According to PBEsol on HSE06 geometries, a defect pair of a substitutional calcium impurity at the gallium site and a substitutional chlorine impurity at the oxygen site in β-gallium oxide (charge +2, spin 1, on the Ga site with 4 O at a mean 1.84 Å and the O site with 3 Ga at a mean 1.91 Å, about C1 symmetry, nucleus: Ga with 6 O at 1.90 to 2.20 Å, 2.0 Å from the atom with the most spin) has a ⁶⁹Ga quadrupolar coupling constant C_Q of 18.7 MHz and a local spin population from Voronoi analysis of -0.005 electrons.
At the DFT-HSE06 level, Mn on Ga's site next to interstitial F in wurtzite GaN (P63mc) (charge 0, spin 3/2, about Cs symmetry, nucleus: Ga with 4 N at 1.93 to 1.96 Å, 3.19 Å from the atom with the most spin, mean of 2 alike) shows a ⁶⁹Ga quadrupolar coupling constant C_Q of 7.60 MHz, an asymmetry of the EFG tensor of 0.67, a local spin population from Voronoi analysis of 0.003 electrons, a s-orbital spin population in the atom's PAW sphere of 0.003 electrons, a net p-electron spin within the atom's projector augmented-wave sphere of 0.002 electrons and an integrated d spin density inside the atomic PAW sphere of -0.003 electrons.
At the r2SCAN on HSE06 geometries level, a substitutional technetium impurity at the gallium site in IGZO (P2/m, No. 10) (Ga and Zn ordered in rows, charge +1, spin 3/2, about Cs symmetry, nucleus: Ga with 5 O at 1.86 to 2.21 Å, 3.41 Å from the atom with the most spin, mean of 2 alike) shows a ⁶⁹Ga quadrupolar coupling constant C_Q of 12.9 MHz and a local spin population from Voronoi analysis of 0.015 electrons.